Calculated properties

Ir4PdNi in Amm2 was studied in DFT (PBEsol), where its E_form equals 0.1 eV/atom.
WVTe4 in Cmm2, orthorhombic was studied in rev-vdW-DF2, where its density of states within about 0.2 eV of the Fermi energy equals 0.650 states/eV per atom.
Within HSE06 hybrid DFT, CdHfF6 in R-3, rhombohedral (at 6 GPa) is found to have an a of 5.000 angstrom, a c of 15.11 angstrom, a crystal density of 6.163 g/cc, an average nearest-neighbor distance of 2.017 angstrom and an average of the 6 shortest interatomic distances from the Hf site of 1.992 angstrom.
Within r²SCAN+D3(BJ), C2H7NS in Cc, monoclinic (at 3 GPa) is found to have a harmonic mean of the directional hole effective masses of 1.182 m₀.